Computed values

Task: estimate the rev-vdW-DF2//r2SCAN+rVV10 result for the reaction O-Zr(NEtMe)3* + N2H4 → O-Zr(NEtMe)2(NHNH2)* + HNEtMe (co-reactant's ligand exchange; following O-H* + Zr(NEtMe)4 → O-Zr(NEtMe)3* + HNEtMe; the grafted Zr is bonded to one O and one OH of the surface) on α-cristobalite SiO₂(101) slab with 4.9 single Si–OH groups per square nanometer of surface (in-plane supercell area of 1.63 nm²) (remark: not checked against measurements).
Answer: reactant E_ad (negative for exothermic adsorption) -0.92 eV and reaction energy at the best site found, after byproduct desorption and relative to the separated reactants -0.30 eV

Task: estimate the HISS result for an O vacancy near the interface of HfO2/SiO2 on Si(110) (0.1 Å into the amorphous HfO2 from interface 2, the first interface of SiO2 with HfO2, at a site bonded to 2 Hf + 1 Si) (remark: one site in one model; the same calculation in HSE06 missed its lab check).
Answer: E_t − E_v (+1/0), Si 1.09 eV

Q: What does r2SCAN give for an O atom (bonded to 3 Ga; 2.63 Å from the defect) at an O vacancy (charge +2; the missing O was bonded to 3 Ga; nearest metals Ga at 2.1 Å, Ga at 2.1 Å, Ga at 2.2 Å, Ga at 3.1 Å and Ga at 3.1 Å) in non-crystalline Ga₂O₃ (remark: such values missed their lab check; a learned potential made the glass)?
A: The ¹⁷O NMR quadrupolar coupling parameter C_Q is 6.71 MHz and the asymmetry parameter η of the electric field gradient tensor is 0.23.

Task: estimate the TASK result for O vacancy with added H near the amorphous ZrO₂/amorphous Al₂O₃ interface (0.1 Å deep in a-Al₂O₃, measured from interface 1) (remark: one site in one model; the defect moves or rebonds away from this site; includes a wider rearrangement of the stack; the same calculation in HSE06 missed its lab check).
Answer: Fermi level above the amorphous ZrO₂ VBM at which charge states +1 and 0 have equal formation energy 3.63 eV

Q: What does HSE06 on r2SCAN geometries give for an O atom (bonded to 1 In and 2 Ga; 3.75 Å from the defect) at an O vacancy (charge +2; the missing O was bonded to 1 In and 2 Ga; nearest metals In at 2.2 Å, Ga at 2.4 Å, Ga at 2.8 Å, Ga at 2.9 Å and Zn at 3.0 Å) in In-Ga-Zn oxide (amorphous, 1:3:2 metal atomic ratio) (remark: such values missed their lab check; a learned potential made the glass)?
A: The ¹⁷O NMR quadrupolar coupling parameter C_Q is 5.52 MHz.

Q: What does r2SCAN-D4//ωB97X-D3(BJ) give for the gas-phase oxidative addition Rh(C2H4)(acac) + HF → RhH(C2H4)(acac)F (acac: acetylacetonate) (remark: the same calculation in ωB97M-V missed its lab check on activation energies)?
A: The ΔH‡(298 K) relative to separated reactants on the singlet surface is -28.4 kJ mol⁻¹.

Task: estimate the PBEsol result for a single lead atom on the (100) face of iridium (remark: the same calculation in r2SCAN+rVV10 missed its lab check on metal adatoms).
Answer: adatom adsorption energy, E_ads = E(slab+atom) − E(slab) − E(atom) -5.519 eV

Q: What does r2SCAN give for chlorine trapped by the tantalum vacancy in tantalum silicide (TaSi₂) in P6₂22 (Cl coordinated by 5 Si and 1 Ta)?
A: The Cl vibrational energy ħω (lowest of three modes, frozen host lattice) is 28 meV, the energy quantum of the second-highest of the three localised chlorine vibrations with the host held fixed is 31 meV and the ħω_max of the three Cl modes (fixed host) is 37 meV.

Q: What does HISS give for a B–vacancy defect pair (BSi–VSi) in zinc-blende SiGe (alloy with ordered site occupancy, spin-only moment 1 μ_B at charge state -2, 0 μ_B at charge state -3) (remark: the spin is unsure; the same atoms are lower as another defect; a lower electronic state was found; the pair isn't bound at some charges; such values missed their lab check)?
A: The vertical electron photoionization energy of the defect in charge state -3 is 0.20 eV and the vertical PL energy, valence band hole captured by the defect at q = -3 is 1.15 eV.

Q: What does r2SCAN give for Cu interstitial in a-Ta₄N₅ (relaxed from the largest voids, site-averaged) (remark: this method missed its lab check; a learned potential made the glass; the glass settled further at some sites; an estimate, as the glass settled further at some sites; single hops understate the barrier to diffusion)?
A: The solution energy at the transition state of the lowest-barrier hop (bulk Cu reference) is 2.20 eV.

Q: What does rev-vdW-DF2 give for an ordered monolayer of the alcohol C4H10O (R-OH → RO* + ½ H2, R = butyl) on clean Rh(111) (2-molecule cell, 4.6 molecules/nm²) (remark: this kind of calculation missed its lab check; such changes were mostly too negative)?
A: The work function difference (coated minus uncoated) is -1.83 eV.

Task: estimate the r2SCAN result for Mn at the B position (MnB) in Al₇BN₈ in Cm (atomically ordered alloy).
Answer: Bader charge of the Mn atom in charge state +2 1.70 e, Bader charge of the Mn atom in charge state +1 1.64 e, Bader charge of the Mn atom in charge state 0 1.51 e and Bader charge of the Mn atom in charge state -1 1.30 e

Task: estimate the r2SCAN-D4/SMD//B3LYP-D4 with 12 explicit outer waters result for the formation of [Zr(C₃H₄O₃)(H₂O)₆]²⁺ from [Zr(OH)₂(H₂O)₆]²⁺ and C₃H₆O₃ with release of 2 H₂O in aqueous solution (ligand, in any protonation state: L-lactate) (remark: not checked against measurements, and ωB97M-V/SMD's mean absolute error on binding constants is 2.5 log units).
Answer: log K at 25 °C 6.8

Task: estimate the PBEsol on HSE06 geometries result for a F–Y defect pair (FO–YHf) in m-HfO₂ (charge -1, spin 1/2, on the O site with 3 Hf at a mean 2.08 Å, about C1 symmetry, nucleus: Hf with 6 O at 2.07 to 2.27 Å and 1 F at 2.16 Å, with the most spin) (remark: hardly checked against measurements for such a metal; the orbital term is left out, and may be large; the isotropic part lacks core polarization).
Answer: ¹⁷⁷Hf isotropic hyperfine parameter a_iso 6.69 MHz and dipolar ¹⁷⁷Hf hyperfine coupling constant T (A∥ = a_iso + 2T) 6.56 MHz

Task: estimate the HSE06 on r2SCAN geometries result for a Ga atom (bonded to 5 O; 2.55 Å from the defect) at interstitial H (charge +1; as a hydroxyl; nearest metals Zn at 2.5 Å, Zn at 2.5 Å, Ga at 2.5 Å, In at 2.7 Å and In at 3.2 Å) in In-Ga-Zn oxide (amorphous, 2:1:2 metal atomic ratio) (remark: such values missed their lab check; a learned potential made the glass).
Answer: quadrupole interaction constant C_Q of the ⁷¹Ga nucleus 23.7 MHz

Task: estimate the HSE06 on r2SCAN+rVV10 geometries result for zb-AlN:Y with Y on 25% of cation sites (no applied stress, one SQS realization with cell contents Al₃₆Y₁₂N₄₈) (remark: not checked against measurements).
Answer: energy above the wurtzite phase -65.3 meV per formula unit